Simulation summary

## rhombohedral Zn3Ga3Al [R-3, #148], neutral Zn on the Ga site (Zn_Ga), 28-atom cell, chemical potentials of the pure elements
SevenNet-0 (machine-learned potential) results
energy of formation: 0.00 eV

## monoclinic InAl3N3P [Pm, #6], neutral P vacancy (V_P), 32-atom cell, chemical potentials of the pure elements
hybrid DFT (HSE06) results
remark: doubtful: it includes the strain energy of another functional's geometry
energy of formation: 3.07 eV

## hexagonal Zr2Cr3Si [P6_3/mmc, #194], neutral Zr vacancy (V_Zr), 36-atom cell, chemical potentials of the pure elements
DFT (LDA) results
remark: doubtful: it includes the strain energy of another functional's geometry
energy of formation: 4.18 eV

## orthorhombic TlIn4I5 [Immm, #71], neutral In vacancy (V_In) (site 2 of 2), 30-atom cell, chemical potentials of the pure elements
DFT (PBEsol) results
energy of formation: 0.43 eV

## In7GaP6As2 [Pm], neutral In vacancy (site 7 of 7), 32-atom cell, from the pure elements
DFT (r2SCAN) results
energy of formation: 4.11 eV

## monoclinic sodium yttrium oxide [C2/c, #15], neutral H at an interstitial site (H_i), 32-atom cell, chemical potentials of the pure elements
PET-OMat-S (machine-learned potential) results
energy of formation: 1.48 eV

## monoclinic K2Sn2S5 [C2/c, #15], neutral S vacancy (V_S) (site 3 of 3), 36-atom cell, chemical potentials of the pure elements
DFT (PBEsol) results
energy of formation: 1.17 eV

## monoclinic In4AlPSb4 [Cm, #8], neutral Al on the In site (Al_In) (site 4 of 4), 30-atom cell, chemical potentials of the pure elements
r2SCAN+D4+SOC results
remark: doubtful: it includes the strain energy of another functional's geometry
energy of formation: -0.03 eV

## trigonal Zr2TiMo3N6 [P312, #149], neutral Zr on the Mo site (Zr_Mo) (site 1 of 3), 36-atom cell, chemical potentials of the pure elements
OFR2 results
remark: doubtful: it includes the strain energy of another functional's geometry
energy of formation: -1.98 eV

## monoclinic Al6AsSb5 [Cm, #8], neutral As on the Sb site (As_Sb) (site 5 of 5), 48-atom cell, chemical potentials of the pure elements
DFT (LDA) results
remark: doubtful: it includes the strain energy of another functional's geometry
energy of formation: -0.40 eV

## tetragonal Au4Ag3Al [P4/mmm, #123], neutral Ag on the Au site (Ag_Au) (13-fold site), 32-atom cell, chemical potentials of the pure elements
r2SCAN+D3(BJ) results
remark: doubtful: it includes the strain energy of another functional's geometry
energy of formation: 0.33 eV

## orthorhombic CoAl3 [Cmcm, #63], neutral Co vacancy (V_Co), 24-atom host supercell, Al-rich regime
vdW-DF-cx results
remark: doubtful: it includes the strain energy of another functional's geometry
energy of formation: 0.46 eV

## orthorhombic Ta2W2MoSi10 [Fmm2, #42], neutral W vacancy (V_W) (site 1 of 2), 45-atom cell, chemical potentials of the pure elements
BEEF-vdW results
remark: doubtful: it includes the strain energy of another functional's geometry
energy of formation: 4.02 eV

## trigonal ZrOsAs [P31m, #157], neutral Zr on the Os site (Zr_Os), 27-atom cell, chemical potentials of the pure elements
DFT (r2SCAN) results
energy of formation: 0.08 eV

## monoclinic Ag3Cu2Al5 [Cm, #8], neutral Ag on the Al site (Ag_Al) (next to 5 Ag, 6 Al and 1 Cu), 30-atom cell, chemical potentials of the pure elements
DFT (r2SCAN) results
energy of formation: -0.33 eV

## monoclinic Zr6NbMoC8 [C2/m, #12], neutral C vacancy (V_C) (site 2 of 4), 48-atom cell, chemical potentials of the pure elements
DFT (PBEsol) results
energy of formation: 0.66 eV

## tetragonal CrPt6Sb [P4/mmm, #123], neutral Cr on the Sb site (Cr_Sb), 32-atom cell, chemical potentials of the pure elements
PET-OMat-S (machine-learned potential) results
energy of formation: -0.41 eV

## tetragonal Sr2Pt3Ga4Sn [P-4m2, #115], neutral Pt vacancy (V_Pt) (5-fold site), 30-atom cell, chemical potentials of the pure elements
SOGGA results
remark: doubtful: it includes the strain energy of another functional's geometry
energy of formation: 2.20 eV

## tetragonal Ta2Pd9Au [P4/mmm, #123], neutral Pd vacancy (V_Pd) (site 1 of 4), 24-atom cell, chemical potentials of the pure elements
DFT (PBEsol) results
remark: doubtful
energy of formation: 1.56 eV

## monoclinic tungsten diarsenide [C2/m, #12], neutral K at an interstitial site (K_i), 36-atom host supercell, As-rich regime
optPBE-vdW results
remark: doubtful: it includes the strain energy of another functional's geometry
energy of formation: 8.30 eV

## tetragonal WMo5Al2 [P-4m2, #115], neutral W vacancy (V_W), 32-atom cell, chemical potentials of the pure elements
hybrid DFT (HSE06) results
remark: doubtful: it includes the strain energy of another functional's geometry
energy of formation: 3.76 eV

## monoclinic WMo3Se5Te3 [Pm, #6], neutral Se vacancy (V_Se) (site 3 of 5), 24-atom cell, chemical potentials of the pure elements
DFT (PBEsol) results
remark: doubtful: it includes the strain energy of another functional's geometry
energy of formation: 3.30 eV

## tetragonal TbFe4Al8 [I4/mmm, #139], neutral H at an interstitial site (H_i), 26-atom cell, chemical potentials of the pure elements
MACE-MPA-0 (machine-learned potential) results
energy of formation: -0.05 eV

## tetragonal FrKAu4P2 [I-4m2, #119], neutral Fr vacancy (V_Fr), 32-atom cell, chemical potentials of the pure elements
hybrid DFT (HSE06) results
remark: doubtful: it includes the strain energy of another functional's geometry
energy of formation: 2.45 eV